With HSE, we obtain for a neutral antimony-on-indium antisite defect (Sb_{In}) (site 3 of 5) in In5AlAs2Sb4 (#6) (24-atom supercell, elemental reference states) (remark: doubtful: it includes the strain energy of another functional's geometry) a defect formation energy of 1.91 eV.
With MACE-MPA-0 (machine-learned potential), we obtain for a neutral iridium-on-calcium antisite defect (Ir_{Ca}) (14-fold site) in Ca5Ir2Bi (#69) (32-atom supercell, elemental reference states) a defect formation energy of 1.21 eV.
Calculations on a neutral vacancy on the chromium sublattice (V_{Cr}) in CrPt6Ni (#123) (32-atom supercell, elemental reference states) with MACE-MPA-0 (machine-learned potential) yield a defect formation energy of 1.68 eV.
With r²SCAN, we obtain for a neutral vacancy on the magnesium sublattice (V_{Mg}) (site 3 of 3) in Sr2Mg4SnGe3 (#115) (30-atom supercell, elemental reference states) a defect formation energy of 0.61 eV.
Calculations on a neutral vacancy on the hydrogen sublattice (V_{H}) in LiF2H (#166) (32-atom supercell, elemental reference states) with LDA (remark: doubtful: it includes the strain energy of another functional's geometry) yield a defect formation energy of 4.53 eV.
With LDA, we obtain for a neutral vacancy on the yttrium sublattice (V_{Y}) in NaYCoWO6 (#4) (40-atom supercell, elemental reference states) (remark: doubtful: it includes the strain energy of another functional's geometry) a defect formation energy of 9.99 eV.
Calculations on a neutral silicon-on-hafnium antisite defect (Si_{Hf}) in HfSiC2 (#26) (32-atom supercell, elemental reference states) with revTPSS (remark: doubtful: it includes the strain energy of another functional's geometry) yield a defect formation energy of 0.98 eV.
With r²SCAN, we obtain for a neutral Sr vacancy in SrPtZn (P4/nmm) (24-atom cell, from the pure elements) a defect formation energy of 2.81 eV.